Relaxed structures from a DFT study of atomic B adsorbed on Mo(110) precovered with 24.0 B per nm²

They can include metastable forms and reference structures, such as a clean host or a free molecule. Learned potentials proposed many of the starting structures, and made any amorphous part.

A slab (B43Mo100), relaxed in rev-vdW-DF2 with the first 50 atoms held:
143
Lattice="13.6343 0 0 -4.5448 12.8545 0 0 0 22.5" pbc="T T F"
Mo 0 0 6
Mo 2.727 0 6
Mo 5.454 0 6
Mo 8.181 0 6
Mo 10.907 0 6
Mo -0.909 2.571 6
Mo 1.818 2.571 6
Mo 4.545 2.571 6
Mo 7.272 2.571 6
Mo 9.998 2.571 6
Mo -1.818 5.142 6
Mo 0.909 5.142 6
Mo 3.636 5.142 6
Mo 6.363 5.142 6
Mo 9.089 5.142 6
Mo -2.727 7.713 6
Mo 0 7.713 6
Mo 2.727 7.713 6
Mo 5.454 7.713 6
Mo 8.181 7.713 6
Mo -3.636 10.284 6
Mo -0.909 10.284 6
Mo 1.818 10.284 6
Mo 4.545 10.284 6
Mo 7.272 10.284 6
Mo 0.909 1.286 8.226
Mo 3.636 1.286 8.226
Mo 6.363 1.286 8.226
Mo 9.089 1.286 8.226
Mo 11.816 1.286 8.226
Mo 0 3.856 8.226
Mo 2.727 3.856 8.226
Mo 5.454 3.856 8.226
Mo 8.181 3.856 8.226
Mo 10.907 3.856 8.226
Mo -0.909 6.427 8.226
Mo 1.818 6.427 8.226
Mo 4.545 6.427 8.226
Mo 7.272 6.427 8.226
Mo 9.999 6.427 8.226
Mo -1.818 8.998 8.226
Mo 0.909 8.998 8.226
Mo 3.636 8.998 8.226
Mo 6.363 8.998 8.226
Mo 9.089 8.998 8.226
Mo -2.727 11.569 8.226
Mo 0 11.569 8.226
Mo 2.727 11.569 8.226
Mo 5.454 11.569 8.226
Mo 8.181 11.569 8.226
Mo 8.223 0.028 10.298
Mo 9.05 5.101 10.321
Mo 2.764 0.098 10.377
Mo 7.202 2.548 10.404
Mo 12.706 2.539 10.423
Mo 10.031 2.557 10.382
Mo 6.359 5.148 10.44
Mo 11.813 5.118 10.375
Mo -2.696 7.791 10.394
Mo 1.775 10.195 10.408
Mo 0.01 -0.001 10.532
Mo 5.416 0.006 10.486
Mo 1.803 2.604 10.511
Mo 4.533 2.583 10.502
Mo 0.881 5.143 10.5
Mo 3.641 5.132 10.488
Mo -0.025 7.676 10.515
Mo 2.726 7.682 10.529
Mo 5.475 7.733 10.506
Mo 8.144 7.764 10.465
Mo 4.61 10.202 10.451
Mo -3.613 10.332 10.522
Mo -0.87 10.314 10.5
Mo 6.401 12.814 10.454
Mo 7.313 10.282 10.582
Mo 2.853 11.588 12.232
Mo 9.967 6.433 12.298
Mo 9.059 1.341 12.502
Mo 8.166 3.7 12.527
Mo -2.369 11.927 12.527
Mo -0.268 3.754 12.62
Mo 11.766 1.217 12.692
Mo 5.43 3.832 12.735
Mo 10.693 3.944 12.665
Mo 7.344 6.244 12.661
Mo 4.618 6.493 12.693
Mo 5.429 11.643 12.706
Mo 6.503 1.11 12.794
Mo 0.929 1.355 12.772
Mo 2.62 3.921 12.807
Mo -1.054 6.334 12.762
Mo 1.883 6.369 12.801
Mo 0.806 8.805 12.803
Mo -1.926 9.234 12.825
Mo 3.781 1.38 12.864
Mo 9.132 8.876 12.92
Mo 3.486 9.056 12.946
Mo 6.468 8.949 12.974
Mo 0.259 11.386 13.034
Mo 8.395 11.454 13.027
B 9.002 5.223 14.048
B 2.025 10.431 13.963
B 10.261 2.222 14.142
B 10.95 7.458 14.085
B -3.356 10.65 14.061
B 3.788 12.699 14.053
B 6.92 2.859 14.215
B 6.626 10.714 14.346
B 10.021 0.545 14.377
B 11.727 2.986 14.41
B 7.32 4.489 14.409
B 4.251 4.931 14.406
B 0.225 5.081 14.399
B 10.657 5.757 14.403
B 7.837 7.775 14.39
B -0.983 7.926 14.373
B -1.591 10.86 14.419
B 3.617 10.967 14.374
B 2.126 12.126 14.355
B -3.662 12.375 14.388
B 5.204 0.331 14.499
B 13.039 0.371 14.464
B 2.269 0.624 14.534
B -0.465 2.081 14.482
B 5.392 2.132 14.525
B 2.432 2.348 14.5
B 0.974 3.184 14.479
B 4.018 3.163 14.508
B -1.612 4.725 14.453
B 5.952 5.466 14.475
B 0.385 6.838 14.489
B 9.303 6.936 14.476
B 6.258 7.197 14.476
B 4.861 8.162 14.47
B 5.063 9.995 14.473
B 6.868 12.416 14.459
B -0.931 12.535 14.528
B 3.391 7.268 14.58
B -0.513 9.606 14.648
B 1.854 7.77 14.708
B -0.5 3.657 15.119
B 4.791 6.508 15.104
B 0.42 8.385 15.236

A slab (B43Mo100), relaxed in rev-vdW-DF2 with the first 50 atoms held:
143
Lattice="13.6343 0 0 -4.5448 12.8545 0 0 0 22.5" pbc="T T F"
Mo 0 0 6
Mo 2.727 0 6
Mo 5.454 0 6
Mo 8.181 0 6
Mo 10.907 0 6
Mo -0.909 2.571 6
Mo 1.818 2.571 6
Mo 4.545 2.571 6
Mo 7.272 2.571 6
Mo 9.998 2.571 6
Mo -1.818 5.142 6
Mo 0.909 5.142 6
Mo 3.636 5.142 6
Mo 6.363 5.142 6
Mo 9.089 5.142 6
Mo -2.727 7.713 6
Mo 0 7.713 6
Mo 2.727 7.713 6
Mo 5.454 7.713 6
Mo 8.181 7.713 6
Mo -3.636 10.284 6
Mo -0.909 10.284 6
Mo 1.818 10.284 6
Mo 4.545 10.284 6
Mo 7.272 10.284 6
Mo 0.909 1.286 8.226
Mo 3.636 1.286 8.226
Mo 6.363 1.286 8.226
Mo 9.089 1.286 8.226
Mo 11.816 1.286 8.226
Mo 0 3.856 8.226
Mo 2.727 3.856 8.226
Mo 5.454 3.856 8.226
Mo 8.181 3.856 8.226
Mo 10.907 3.856 8.226
Mo -0.909 6.427 8.226
Mo 1.818 6.427 8.226
Mo 4.545 6.427 8.226
Mo 7.272 6.427 8.226
Mo 9.999 6.427 8.226
Mo -1.818 8.998 8.226
Mo 0.909 8.998 8.226
Mo 3.636 8.998 8.226
Mo 6.363 8.998 8.226
Mo 9.089 8.998 8.226
Mo -2.727 11.569 8.226
Mo 0 11.569 8.226
Mo 2.727 11.569 8.226
Mo 5.454 11.569 8.226
Mo 8.181 11.569 8.226
Mo 8.235 0.027 10.286
Mo 9.043 5.112 10.33
Mo 2.772 0.079 10.399
Mo 12.702 2.541 10.412
Mo 7.208 2.55 10.405
Mo 10.02 2.562 10.38
Mo 11.803 5.12 10.374
Mo 6.365 5.15 10.447
Mo -2.695 7.796 10.384
Mo 1.773 10.196 10.412
Mo 5.428 0.008 10.478
Mo 1.814 2.593 10.502
Mo 4.541 2.582 10.503
Mo 0.876 5.133 10.483
Mo 3.647 5.134 10.488
Mo -0.034 7.671 10.495
Mo 2.716 7.68 10.507
Mo 5.47 7.735 10.519
Mo 8.143 7.771 10.469
Mo 4.617 10.212 10.48
Mo -3.613 10.331 10.525
Mo -0.879 10.314 10.5
Mo 6.394 12.801 10.477
Mo -4.519 12.851 10.524
Mo 7.309 10.287 10.594
Mo 2.912 11.596 12.212
Mo 9.975 6.475 12.298
Mo 9.083 1.297 12.494
Mo 8.16 3.679 12.538
Mo 11.782 1.282 12.62
Mo -0.269 3.799 12.601
Mo -2.39 11.893 12.6
Mo 5.427 3.843 12.744
Mo 10.676 3.963 12.662
Mo 7.361 6.274 12.692
Mo 4.631 6.481 12.693
Mo 6.507 1.109 12.786
Mo 0.911 1.39 12.78
Mo 2.632 3.885 12.764
Mo -1.073 6.347 12.76
Mo 1.863 6.311 12.76
Mo 0.75 8.737 12.796
Mo 3.435 8.984 12.844
Mo -1.937 9.222 12.827
Mo 3.803 1.378 12.859
Mo 0.284 11.397 12.947
Mo 8.362 11.565 12.892
Mo 6.406 8.926 12.959
Mo 9.087 8.949 12.96
Mo 5.521 11.476 12.991
B 1.991 10.397 13.877
B 9.001 5.229 14.038
B 3.774 12.666 14.039
B 10.938 7.477 14.107
B 10.255 2.202 14.171
B 6.917 2.849 14.219
B -3.347 10.727 14.203
B 3.568 10.921 14.342
B 2.121 12.085 14.343
B 12.97 0.431 14.444
B 9.987 0.531 14.399
B 11.699 3.017 14.423
B 7.315 4.489 14.404
B -1.637 4.74 14.448
B 4.242 4.945 14.439
B 0.21 5.088 14.394
B 10.637 5.776 14.408
B 7.81 7.84 14.415
B -0.978 7.911 14.393
B 4.874 9.829 14.401
B -3.773 12.461 14.423
B 6.909 12.575 14.355
B 5.216 0.305 14.507
B 2.254 0.654 14.496
B -0.483 2.129 14.459
B 5.392 2.119 14.529
B 2.425 2.369 14.492
B 0.962 3.212 14.469
B 4.014 3.165 14.517
B 5.96 5.472 14.477
B 0.378 6.815 14.48
B 9.267 6.951 14.453
B 3.369 7.136 14.526
B 6.247 7.205 14.501
B 4.817 8.139 14.505
B -1.458 10.798 14.499
B -0.911 12.503 14.53
B -0.415 9.569 14.629
B 1.863 7.717 14.664
B -0.515 3.684 15.113
B 4.798 6.493 15.127
B 0.454 8.335 15.243
B -2.405 11.957 15.158

A slab (B43Mo100), relaxed in rev-vdW-DF2 with the first 50 atoms held:
143
Lattice="13.6343 0 0 -4.5448 12.8545 0 0 0 22.5" pbc="T T F"
Mo 0 0 6
Mo 2.727 0 6
Mo 5.454 0 6
Mo 8.181 0 6
Mo 10.907 0 6
Mo -0.909 2.571 6
Mo 1.818 2.571 6
Mo 4.545 2.571 6
Mo 7.272 2.571 6
Mo 9.998 2.571 6
Mo -1.818 5.142 6
Mo 0.909 5.142 6
Mo 3.636 5.142 6
Mo 6.363 5.142 6
Mo 9.089 5.142 6
Mo -2.727 7.713 6
Mo 0 7.713 6
Mo 2.727 7.713 6
Mo 5.454 7.713 6
Mo 8.181 7.713 6
Mo -3.636 10.284 6
Mo -0.909 10.284 6
Mo 1.818 10.284 6
Mo 4.545 10.284 6
Mo 7.272 10.284 6
Mo 0.909 1.286 8.226
Mo 3.636 1.286 8.226
Mo 6.363 1.286 8.226
Mo 9.089 1.286 8.226
Mo 11.816 1.286 8.226
Mo 0 3.856 8.226
Mo 2.727 3.856 8.226
Mo 5.454 3.856 8.226
Mo 8.181 3.856 8.226
Mo 10.907 3.856 8.226
Mo -0.909 6.427 8.226
Mo 1.818 6.427 8.226
Mo 4.545 6.427 8.226
Mo 7.272 6.427 8.226
Mo 9.999 6.427 8.226
Mo -1.818 8.998 8.226
Mo 0.909 8.998 8.226
Mo 3.636 8.998 8.226
Mo 6.363 8.998 8.226
Mo 9.089 8.998 8.226
Mo -2.727 11.569 8.226
Mo 0 11.569 8.226
Mo 2.727 11.569 8.226
Mo 5.454 11.569 8.226
Mo 8.181 11.569 8.226
Mo 8.232 0.022 10.293
Mo 9.041 5.098 10.331
Mo 2.767 0.086 10.362
Mo 7.21 2.545 10.408
Mo 12.705 2.541 10.428
Mo 10.029 2.558 10.384
Mo 11.809 5.119 10.38
Mo -2.698 7.791 10.388
Mo 1.77 10.201 10.417
Mo 0.011 0.003 10.527
Mo 5.429 0.004 10.482
Mo 1.804 2.598 10.504
Mo 4.545 2.595 10.466
Mo 0.878 5.137 10.486
Mo 3.64 5.142 10.489
Mo 6.36 5.147 10.453
Mo -0.034 7.671 10.507
Mo 2.716 7.681 10.514
Mo 5.464 7.733 10.527
Mo 8.141 7.768 10.461
Mo 4.618 10.211 10.489
Mo -3.615 10.327 10.51
Mo -0.867 10.302 10.494
Mo 6.394 12.799 10.483
Mo 7.309 10.286 10.597
Mo 2.901 11.589 12.226
Mo 9.96 6.452 12.292
Mo 9.113 1.287 12.496
Mo 8.165 3.667 12.542
Mo -2.401 11.886 12.478
Mo 11.807 1.277 12.642
Mo -0.244 3.788 12.621
Mo 3.787 1.357 12.747
Mo 5.441 3.847 12.732
Mo 10.681 3.954 12.679
Mo 7.34 6.248 12.695
Mo 4.606 6.472 12.705
Mo 6.556 1.107 12.803
Mo 0.943 1.371 12.789
Mo 2.638 3.922 12.777
Mo -1.084 6.349 12.764
Mo 1.835 6.338 12.781
Mo 0.743 8.766 12.805
Mo -1.958 9.25 12.848
Mo 9.066 8.921 12.927
Mo 3.421 8.982 12.864
Mo 6.396 8.914 12.957
Mo 0.264 11.389 13
Mo 5.541 11.483 12.998
Mo 8.422 11.551 12.951
B 1.998 10.406 13.906
B 8.995 5.216 14.039
B 3.786 12.674 14.046
B 10.917 7.466 14.092
B -3.367 10.678 14.103
B 10.277 2.197 14.174
B 6.922 2.839 14.22
B 3.589 10.925 14.347
B 10.038 0.529 14.395
B 11.732 3.002 14.416
B 7.301 4.476 14.409
B 4.239 4.925 14.43
B 0.202 5.112 14.404
B 10.635 5.765 14.403
B 9.253 6.94 14.444
B 7.797 7.823 14.405
B -1.015 7.93 14.388
B 4.887 9.834 14.403
B -1.613 10.861 14.445
B 2.141 12.09 14.357
B -3.651 12.386 14.406
B 6.96 12.564 14.364
B 5.196 0.318 14.499
B 13.055 0.392 14.481
B 2.278 0.63 14.543
B -0.451 2.11 14.477
B 5.389 2.095 14.488
B 2.438 2.344 14.526
B 4.005 3.134 14.491
B 0.98 3.208 14.476
B -1.625 4.735 14.453
B 5.94 5.459 14.487
B 0.355 6.849 14.495
B 3.347 7.192 14.543
B 6.23 7.192 14.499
B 4.814 8.144 14.511
B -0.928 12.526 14.491
B 1.833 7.762 14.687
B -0.533 9.609 14.663
B 3.838 1.372 15.058
B -0.496 3.682 15.115
B 4.765 6.489 15.119
B 0.403 8.389 15.24

A slab (B43Mo100), relaxed in rev-vdW-DF2 with the first 50 atoms held:
143
Lattice="13.6343 0 0 -4.5448 12.8545 0 0 0 22.5" pbc="T T F"
Mo 0 0 6
Mo 2.727 0 6
Mo 5.454 0 6
Mo 8.181 0 6
Mo 10.907 0 6
Mo -0.909 2.571 6
Mo 1.818 2.571 6
Mo 4.545 2.571 6
Mo 7.272 2.571 6
Mo 9.998 2.571 6
Mo -1.818 5.142 6
Mo 0.909 5.142 6
Mo 3.636 5.142 6
Mo 6.363 5.142 6
Mo 9.089 5.142 6
Mo -2.727 7.713 6
Mo 0 7.713 6
Mo 2.727 7.713 6
Mo 5.454 7.713 6
Mo 8.181 7.713 6
Mo -3.636 10.284 6
Mo -0.909 10.284 6
Mo 1.818 10.284 6
Mo 4.545 10.284 6
Mo 7.272 10.284 6
Mo 0.909 1.286 8.226
Mo 3.636 1.286 8.226
Mo 6.363 1.286 8.226
Mo 9.089 1.286 8.226
Mo 11.816 1.286 8.226
Mo 0 3.856 8.226
Mo 2.727 3.856 8.226
Mo 5.454 3.856 8.226
Mo 8.181 3.856 8.226
Mo 10.907 3.856 8.226
Mo -0.909 6.427 8.226
Mo 1.818 6.427 8.226
Mo 4.545 6.427 8.226
Mo 7.272 6.427 8.226
Mo 9.999 6.427 8.226
Mo -1.818 8.998 8.226
Mo 0.909 8.998 8.226
Mo 3.636 8.998 8.226
Mo 6.363 8.998 8.226
Mo 9.089 8.998 8.226
Mo -2.727 11.569 8.226
Mo 0 11.569 8.226
Mo 2.727 11.569 8.226
Mo 5.454 11.569 8.226
Mo 8.181 11.569 8.226
Mo 8.252 0.035 10.312
Mo 7.199 2.523 10.337
Mo 9.082 5.144 10.265
Mo 2.762 0.102 10.36
Mo 10.037 2.541 10.408
Mo 12.693 2.531 10.448
Mo 11.81 5.101 10.395
Mo 6.32 5.19 10.404
Mo -2.697 7.788 10.389
Mo 1.775 10.193 10.418
Mo 0.008 0.008 10.546
Mo 1.808 2.602 10.515
Mo 4.542 2.584 10.509
Mo 0.877 5.129 10.493
Mo 3.646 5.133 10.498
Mo -0.033 7.662 10.507
Mo 2.723 7.677 10.515
Mo 5.465 7.739 10.539
Mo 8.139 7.779 10.468
Mo 4.627 10.218 10.48
Mo -3.615 10.326 10.511
Mo -0.875 10.301 10.494
Mo 0.878 12.824 10.47
Mo 7.309 10.293 10.598
Mo 6.386 12.823 10.552
Mo 8.104 3.853 12.242
Mo 2.936 11.563 12.223
Mo 9.976 6.416 12.273
Mo -2.342 11.921 12.504
Mo -0.243 3.778 12.63
Mo 6.492 1.027 12.716
Mo 11.713 1.326 12.749
Mo 9.016 1.46 12.68
Mo 7.386 6.284 12.702
Mo 4.648 6.429 12.714
Mo 0.94 1.355 12.793
Mo 3.79 1.351 12.834
Mo 5.513 3.789 12.806
Mo 2.673 3.902 12.796
Mo 10.658 3.92 12.764
Mo -1.063 6.324 12.765
Mo 1.851 6.324 12.774
Mo 0.767 8.747 12.801
Mo -1.941 9.224 12.815
Mo 3.454 8.949 12.852
Mo 9.086 8.913 12.909
Mo 8.434 11.558 12.939
Mo 6.408 8.913 12.978
Mo 0.292 11.358 13.037
Mo 5.559 11.489 13.03
B 2.029 10.369 13.897
B 7.183 2.733 14.049
B -3.365 10.658 14.04
B 9.038 5.108 14.095
B 10.929 7.46 14.062
B 3.808 12.63 14.061
B 10.065 0.503 14.425
B 5.466 2.07 14.445
B 8.835 3.308 14.38
B 7.406 4.423 14.377
B 4.311 4.877 14.443
B 0.241 5.102 14.404
B 10.682 5.775 14.393
B 9.269 6.909 14.432
B 7.828 7.819 14.416
B -0.995 7.923 14.375
B 4.901 9.811 14.414
B -1.597 10.851 14.4
B 3.604 10.901 14.364
B 2.159 12.047 14.353
B -3.624 12.379 14.369
B 6.992 12.543 14.37
B 5.25 0.301 14.48
B 13.076 0.393 14.476
B 2.304 0.621 14.531
B -0.416 2.112 14.49
B 2.486 2.343 14.507
B 10.21 2.252 14.526
B 11.763 2.986 14.532
B 4.086 3.104 14.513
B 1.026 3.202 14.472
B -1.595 4.719 14.479
B 6.01 5.43 14.483
B 0.374 6.846 14.486
B 3.376 7.173 14.542
B 6.268 7.165 14.52
B 4.843 8.113 14.523
B -0.906 12.522 14.503
B -0.511 9.601 14.639
B 1.859 7.75 14.687
B -0.439 3.682 15.136
B 4.799 6.447 15.116
B 0.422 8.379 15.233
